First-principles data

We ran transition-state theory on rev-vdW-DF2//r2SCAN+rVV10 on the reaction O-H* + Mo(PhEt)2 → O-Mo(PhEt)(PhEt·H)* (Mo(PhEt)2 = bis(ethylbenzene)molybdenum) on hydroxylated SiO$_2$(101) in the α-cristobalite phase with 4.9 single (Q³) silanol sites per nm² (10 Pa gas pressure, 1.63 nm² cell) (remark: this method missed its lab check on sticking probabilities; a lower path may exist) and found that its activation energy of the reaction from the adsorbed state, from the local Arrhenius slope at 250 °C is 1.28 eV, its lg(k/s⁻¹) for the reaction starting from the adsorbed state, 250 °C is -0.6, its base-10 logarithm of the reverse rate coefficient in s⁻¹ at 250 °C is 4.5 and its log10 of the forward turnover frequency in s⁻¹ at 250 °C, neglecting the reverse reaction is -7.3.
When (1-ethyl-1,4-cyclohexadiene)(ethylbenzene)ruthenium adsorbed on a full inhibitor layer of butanethiol (bound by BuSH → C4H9S* + ½ H2; 6.1 per nm²), less one molecule per cell, on clean (111) surface of copper (cell footprint 1.48 nm²) is calculated with transition-state theory on optB88-vdW//r2SCAN+rVV10 (remark: not checked against measurements; with estimated vibrations), the log10 of the rate constant for non-dissociative desorption in s⁻¹ at 150 °C is 9.5, the log10 of the rate constant for non-dissociative desorption in s⁻¹ at 250 °C is 11.3 and the log10 of the rate constant for non-dissociative desorption in s⁻¹ at 350 °C is 12.6.
When the reaction [C6H6N]* + GaCl3 → Cl* + [C6H6N]GaCl2 at a full inhibitor layer of aniline (bound by aniline + OH* → C6H6N* + H2O; 4.2 per nm²) on a-HfO$_2$ with an OH site density of 6.7 sites/nm² (cell footprint 1.19 nm²) is calculated with HSE06-D3(BJ)//r2SCAN+rVV10 (remark: not checked against measurements; from a constrained structure, not a true saddle; one patch of a glass that a learned potential made; the top may be a constrained point on the way into the layer), the ΔE$_{TS}$ (vs. separated reactants) is -0.15 eV.
When the reaction MoCl5 → MoCl4* + Cl* at a full inhibitor layer of butanethiol (bound by BuSH + OH* → C4H9S* + H2O; 3.8 per nm²), less one molecule per cell, on disordered RuO2 layer on Ru(0001), with 3.8 OH per nm² (a model of ruthenium's native oxide) (1.57 nm² cell) is calculated with r2SCAN+rVV10 (remark: not checked against measurements; its electronic state is in doubt; one patch of a glass that a learned potential made; the reference layer relaxed to a lower form), the energy change of reaction from isolated reactants to adsorbed products is -1.44 eV.